Computed values

| compound | space group | functional | bulk modulus B [GPa] |
|---|---|---|---|
| MgP4O11 | P-1 | r2SCAN+rVV10 | 34 |
| ZrPtSn | F-43m | DFT-r2SCAN | 146 |
| Co3Ir2Ga4Al2 | P-3m1 | DFT-PBEsol | 191 |
| Sc2WRu5B2 | P4/mbm | DFT-r2SCAN | 254 |